Simulation summary

Within one-shot HSE06 on r2SCAN+rVV10 orbitals and geometries, a free-standing (001) slab of polar orthorhombic (Pca21) Hf0.5Zr0.5O2 with 6 cation layers (polarized along c, alternating planes of hafnium and zirconium, ion pairs added at 1 per 26 Å², F⁻ on the positive face and H⁺ on the negative face) (remark: not checked against measurements; rough, as the bare film leaves this phase) is found to have an energy change from the bare film (per pair of charges put on the faces, taking up HF, negative if favorable) of -0.636 eV.

a free-standing (001) film of 6 cation layers cut from θ (C2/m) Al2O3 (indexed on a 11.8 × 2.9 × 5.6 Å cell, 2×1 cell, with 3 HF taken up on each face per 34 Å² cell) was studied in r2SCAN on r2SCAN+rVV10 geometries (remark: not checked against measurements), where its energy change from the bare film (per HF taken up, negative if favorable) equals -2.261 eV.

a free-standing (010) slab of polar orthorhombic (Pca21) ZrO2 with 2 cation layers (top and bottom surfaces each with 2 adsorbed H2O per 27 Å² cell, polar direction c) was studied in PBEsol on r2SCAN+rVV10 geometries (remark: the same calculation in r2SCAN+rVV10 missed its lab check; the bare film is only metastable), where its energy change from the bare film (per H2O taken up, negative if favorable) equals -1.437 eV.

a free-standing (101) slab of polar orthorhombic (Pca21) HfO2 with 8 cation layers (top and bottom surfaces each with 1 adsorbed NH3 per 36 Å² cell, polar direction c) was studied in PBEsol on r2SCAN+rVV10 geometries (remark: not checked against measurements; includes the effect of the field from its faces' net charge; the bare film is only metastable; it may have no barrier to the lower form; only metastable), where its energy change from the bare film (per NH3 taken up, negative if favorable) equals -1.676 eV.